diamond cubic Si (Fd-3m), Al on Si's site next to Zn on Si's site, charge 0, spin 1/2, about Cs symmetry, nucleus: Si with 3 Si at 2.32 to 2.37 Å and 1 Zn at 2.39 Å, with the most spin, mean of 2 alike by PBEsol on HSE06 geometries (remark: the cell is far too small for this state; the isotropic part lacks core polarization) => isotropic HFCC of ²⁹Si -23.3 MHz, ²⁹Si anisotropic HFCC A_aniso (A∥ = A_iso + 2A_aniso) -10.5 MHz
hydroxylated α-cristobalite SiO2(101) (4.9 OH/nm², single silanols), etch step (*O)3Si(OH) + H3PO4(g) → (*O)2Si(OH)(OPO(OH)2) + *OH (H3PO4 breaking the Si-O back bond), 1.63 nm² surface cell by r²SCAN+rVV10 => r(Si–O) (newly formed bond, product) 1.66 angstrom, r(O–H) (newly formed bond, product) 0.98 angstrom
zinc-blende AlAs (F-43m), interstitial Cl, in the lowest form on its migration path by DFT-PBEsol (remark: not checked against measurements) => lowest of the three principal elastic dipole components, charge +1, Fermi level pinned to the VBM (positive = lattice dilation) 5.1 eV, elastic dipole P_mid (intermediate eigenvalue, positive for outward expansion of the crystal), charge +1, EF = VBM 5.7 eV, maximum principal elastic dipole, charge +1, EF − E_VBM = 0 (positive for expansion) 18.0 eV
*CH3C(C)CH3 → *CH3C(C)CH2 + *H on TaSi2(10-12) (Si-terminated) by r²SCAN+rVV10//rev-vdW-DF2 (remark: not checked against measurements; the surface itself rearranges) => reaction energy with each species adsorbed separately -0.38 eV
gas-phase reaction SeH(SH) → Se + H2S by r²SCAN-D4//PBE0-D3(BJ) (remark: not checked against measurements) => heat of reaction at 298 K (ΔH, negative if exothermic) 178.3 kJ mol⁻¹
HfO2 (polar orthorhombic Pca2₁) doped with Mg on 3.12% of the cation sublattice and charge-balanced by vacancies on 1.56% of O sites, (001) film with εxx = εyy = +1% in the film plane, one Hf31MgO63 SQS supercell, homogeneous reversal via space group Pbcm, O atoms traversing the cation planes by DFT-r2SCAN (remark: the same calculation in r2SCAN+rVV10 missed its lab check; real films switch at far lower fields) => theoretical intrinsic coercivity from the steepest slope of the polarization-reversal path, forward 18.1 MV/cm, Ec,int from the path's maximum slope, backward direction 18.1 MV/cm
pair of neutral Be and Ag atoms in vacuum, lowest-energy state found, classical scattering from the repulsive branch, as a function of c.m. collision energy by scalar-relativistic Hartree-Fock (remark: not checked against measurements) => transport cross section at 100 eV 2.29 Å², transport cross section at 300 eV 1.27 Å², transport cross section at 1000 eV 0.555 Å², transport cross section at 3000 eV 0.234 Å²
F⁻ + RhF5⁺ ion-pair channel of gas-phase RhF6 under electron impact by PBE0-D3(BJ)//ωB97X-D3(BJ) (remark: not checked against measurements) => thermodynamic threshold energy at 0 K 11.30 eV
1st intermediate of Si-O cleavage by aq. H2F3⁻ (Si(OSiH3)F2-OSiH3, cluster model for SiO2), 3 further explicit waters, etchant at 1 mol/L, associative path; at this point: adduct by ωB97M-V/SMD//B3LYP-D4 => Wiberg bond index of the Si–O bond to the leaving group 0.66, IAO atomic charge at the Si centre 1.99 e, IAO-derived partial atomic charge on the O being displaced -1.01 e
low-density amorphous InGaZnO4 (4.75 g/cm³), O atom (bonded to 2 In and 1 Zn; 2.98 Å from the defect) at an O vacancy (charge +2; the missing O was bonded to 1 In and 2 Ga; nearest metals Ga at 1.9 Å, Ga at 2.0 Å, In at 2.4 Å, Ga at 3.3 Å and Ga at 3.5 Å) by LAK on r²SCAN geometries (remark: such values missed their lab check; a learned potential made the glass) => C_Q(¹⁷O) 5.74 MHz
barium-doped tetragonal ZrO2 (space group P42/nmc) with Ba on 3.12% of its cation sites and compensating vacancies on 1.56% of its O sites, Zr31BaO63 SQS supercell, one configuration, matched to the polar phase's (111) plane at -1% biaxial strain, own lowest-energy orientation by HSE06 on r²SCAN+rVV10 geometries (remark: not checked against measurements) => theoretical energy gap (counting any defect levels) 5.54 eV
amorphous mixed oxide of indium, gallium and zinc in the atomic proportions 1:1:2, Zn atom (bonded to 4 O; 3.29 Å from the defect) at interstitial H (charge +1; as a hydroxyl; nearest metals Ga at 2.4 Å, Zn at 2.6 Å, Zn at 2.8 Å, Ga at 2.8 Å and In at 3.0 Å) by HSE06 on r²SCAN geometries (remark: such values missed their lab check; a learned potential made the glass) => electric quadrupole interaction constant C_Q(⁶⁷Zn) 26.4 MHz
amorphous In-Ga-Zn oxide (In:Ga:Zn = 1:2:1), O atom (bonded to 1 In, 2 Ga and 1 Zn at 1.88 to 2.23 Å), defect-free, quenched sample 4 by LAK on r²SCAN geometries (remark: such values missed their lab check; a learned potential made the glass) => C_Q(¹⁷O) 1.12 MHz
Mo (Im-3m), As on Mo's site at the top of the slip by 1/2[11-1] on (112) by DFT-r2SCAN (remark: not checked against measurements) => E_seg at the site nearest the fault plane, negative for binding -1.147 eV
gas-phase EI fragmentation pathway PH2(SH) + e⁻ → PH(SH) + H⁺ + 2e⁻ by r²SCAN-D4//ωB97X-D3(BJ) (remark: not checked against measurements) => thermodynamic threshold energy at 0 K 16.63 eV
Hf0.5Zr0.5O2 (polar orthorhombic Pca2₁) doped with Gd on 12.5% of the cation sublattice and charge-balanced by vacancies on 3.12% of O sites, (111) film, biaxial strain ε = +2%, one quasi-random cation arrangement in a Hf14Zr14Gd4O62 cell by HSE06 on r²SCAN+rVV10 geometries (remark: not checked against measurements; the polar phase is strongly distorted; 4f levels left out) => theoretical energy gap (counting any defect levels) 5.24 eV
aqueous [Ir(OH)2(H2O)4]²⁺ ion, octahedral, S = 1/2 by B3LYP-D4/C-PCM with no outer waters => Ir–OH distance 1.908 angstrom, minimum Ir–O(H2O) bond distance 2.055 angstrom, max. iridium–water bond length r(Ir–Ow) 2.099 angstrom
an O vacancy with added 2 H near the interface of amorphous Al2O3 on amorphous SiO2, 0.6 Å into the amorphous Al2O3 from interface 1 by DFT-r2SCAN (remark: one site in one model; a metastable level in HSE06; includes a wider rearrangement of the stack; the same calculation in HSE06 missed its lab check) => +2/+1 CTL referenced to the VBM of amorphous Al2O3 3.86 eV, +1/0 CTL referenced to the VBM of amorphous Al2O3 0.39 eV
rutile TiO2 with 1 Mg for Ti and 1 O vacancy in 8 formula units, lowest arrangement found, (001) film at 0% biaxial strain, space group Cm, the ideal rutile cell's axes a ≤ b, single domain at 0 K and fixed strain by DFT (LDA) (remark: the same calculation in r2SCAN+rVV10 missed its lab check; the cell is polar, so this may be a frozen ferroelectric's response; undoped rutile TiO2 comes out much too soft) => out-of-plane εr between E = −1 and +1 MV/cm 82.2, through-thickness polarization induced by a 1 MV/cm field (polarity with the weaker response) 7.14 μC/cm2, ESD (1 MV/cm, field normal to film, stiffer sense) 3.46 J/cm³
initially bare amorphous HfO2, after adsorbing 0.8 HCl per nm², 1.20 nm² cell by r²SCAN+rVV10 (remark: from a provisional projection; one patch of a glass that a learned potential made) => initial mean ICOHP of intact Hf–O backbonds, surface Hf later bonded to 1 added Cl -5.54 eV, ⟨ICOHP⟩ of intact Hf–O backbonds, after modification, surface Hf with 1 added Cl -4.60 eV
the reaction SiF3CH3* → CH3* + SiF3* on Si-terminated NiSi2(111) by rev-vdW-DF2 (remark: this method missed its lab check) => activation barrier relative to the adsorbed reactant 1.77 eV, transition-state energy relative to the gas-phase reactant 1.50 eV
reaction Al(CH3CH(CH2)CH3)2(EtCp)* → Al(CH3CH(CH2)CH3)2* + (EtCp)* on Al/Ir-terminated IrAl(110) by harmonic transition-state theory on RPBE//rev-vdW-DF2 (remark: no saddle was found on the path) => log10(kf/s⁻¹) at 200 °C 13.0, log10(kf/s⁻¹) at 300 °C 13.1, log10(kf/s⁻¹) at 400 °C 13.1, log10 of the site-normalized backward rate constant in s⁻¹ at unit coverages, 300 °C 7.4, reactive sticking coefficient at 300 °C (log10) -4.1
zinc blende AlN co-doped with 25% Ca and 12.5% V on the cation sites, stress-free, Al30Ca12V6N48 SQS supercell, one configuration by r²SCAN+rVV10 (remark: not checked against measurements) => energy relative to the rock salt phase -167.6 meV per formula unit
pair of neutral Cu and Hg atoms in vacuum, lowest electronic state found, head-on collision, vs. center-of-mass energy by scalar-relativistic CCSD(T) (remark: not checked against measurements) => apsis of the collision at 1 eV 2.051 angstrom, apsis of the collision at 3 eV 1.883 angstrom, apsis of the collision at 10 eV 1.650 angstrom, apsis of the collision at 30 eV 1.413 angstrom, apsis of the collision at 100 eV 1.143 angstrom, apsis of the collision at 300 eV 0.898 angstrom